Computed values

Within HSE06-D3(BJ)//r²SCAN+rVV10, the reaction GaH(g) → GaH* (adsorption of a growth species) on clean InN(0001̄)-(2×2) surface with In adatoms (1.30 nm² surface cell) (remark: not checked against measurements; a bond of the slab itself opens) is found to have an adsorption energy Ead (more negative means stronger binding) of -4.30 eV.
An O atom (bonded to 1 In and 2 Ga; 3.89 Å from the defect) at an O vacancy with one H 3.7 Å away (charge -1; as H on metal; the missing O was bonded to 2 In and 1 Ga; the metals nearest to the vacant site are In at 2.0 Å, In at 2.0 Å, In at 3.4 Å, In at 3.4 Å and In at 3.5 Å) in amorphous In-Ga oxide (In:Ga = 3:1) was studied in DFT-r2SCAN (remark: such values missed their lab check; a learned potential made the glass; metals trap two of the electrons, and in HSE06 such forms are almost never as stable as charge +1), where its ¹⁷O NMR quadrupolar coupling parameter C_Q equals 5.00 MHz and its quadrupolar asymmetry equals 0.87.
Vacancy-assisted Sc migration in ZrSi₂ (space group Cmcm) (replacing Zr, paired with a vacancy on the Zr sublattice, axis lengths c < a < b) was studied in DFT-r2SCAN, where its q_Bader(Sc) at the transition state equals 1.46 e, its m_Sc at the TS equals 0 Bohr magnetons, its transition-state relaxation volume equals 3.8 Å^3 and its closest Sc-Si contact in the saddle-point configuration equals 2.70 Å.
A C atom (bonded to H, 2 C and Co; one of 5 alike) of intact adsorbed CoCp(CO)2 on clean GaN(101̄0) (θ = 1.01 nm⁻²) was studied in r²SCAN ΔSCF on r²SCAN+rVV10 geometries (remark: its lab check passed, but had no case like this), where its EB(C 1s) (adsorbate-free surface E_vac = 0, calibrated to one experimental line) equals 290.13 eV.